Calculated properties

When the reaction N-H* + Ru(tmm)(CO)3 → N-Ru(CO)3(tmm·H)* (Ru(tmm)(CO)3 = tricarbonyl(trimethylenemethane)ruthenium) at a full inhibitor layer of butylamine (bound by BuNH2 → C4H11N*; 1.7 per nm²) on amorphous Si3N4 with 4.3 NH2 and 4.3 NH per nm² (1.16 nm² cell) is calculated with r2SCAN+rVV10 (remark: an unconfirmed saddle; one patch of a glass that a learned potential made; the slab has a lower form), the r‡(H–C) for the reacting atoms is 2.44 Å, the r‡(Ru–N) for the reacting atoms is 2.99 Å, the r‡(N–H) for the reacting atoms is 1.01 Å and the r‡(Ru–C) for the reacting atoms is 3.07 Å. When the reaction O-H* + Ru(EtCp)2 → O-Ru(EtCp)* + EtCpH (Ru(EtCp)2 = bis(ethylcyclopentadienyl)ruthenium) at a full inhibitor layer of trimethoxy(propyl)silane (bound by Si(nPr)(OMe)3 + H* → SiC5H13O2* + CH4O; 2.8 per nm²), less one molecule per cell, on OH-terminated amorphous SiO₂ (4.1 OH nm⁻²) (1.45 nm² supercell) is calculated with r2SCAN+rVV10 (remark: one patch of a glass that a learned potential made; the slab has a lower form), the r‡(H–C) for the reacting atoms is 1.34 Å, the r‡(Ru–O) for the reacting atoms is 2.16 Å, the r‡(O–H) for the reacting atoms is 1.25 Å, the transition-state Ru···C separation, minimum of 5 reacting pairs is 2.21 Å and the reacting Ru-C distance at the transition state, longest of 5 is 3.01 Å.